compound & case & functional & remark & log10 of the uptake rate on W(110) over that on Si3N4 (150 °C) & log10 of the uptake rate on W(110) over that on Si3N4 (250 °C) & log10 of the uptake rate on W(110) over that on Si3N4 (350 °C) \\
\hline
bare W(110) versus amorphous Si$_{3}$N$_{4}$ with 4.3 NH$_{2}$ and 4.3 NH per nm² & initial uptake of tetrakis(tert-butoxo)hafnium after the inhibitor 3-hexyne (100 Pa; a full layer wherever it stays), at 10 Pa precursor & transition-state theory on r2SCAN+rVV10 (no better than guessing on published processes) & this method missed its lab check on sticking probabilities; first steps on ideal surfaces, not a film's selectivity; one patch of a glass that a learned potential made; the slab has a lower form; this approach missed its lab check on selectivity; uptake on W(110) is rough & -32.4 & -27.0 & -22.8 \\